r2SCAN+rVV10 gives the reaction O-GaMe2* + tBuOH → O-GaMe(OtBu)* + CH4 (co-reactant's ligand exchange; following O-H* + GaMe3 → O-GaMe2* + CH4; the grafted Ga is bonded to one O and one OH of the surface) on α-cristobalite SiO2(101) slab with 4.9 single Si–OH groups per square nanometer of surface (cell area 1.63 nm²) (remark: this method missed its lab check on barriers) a barrier height ΔE‡ referenced to the adsorbed reactant state of 1.16 eV, a ΔETS (vs. separated reactants) of 0.08 eV and a backward activation energy from the adsorbed product complex of 1.06 eV.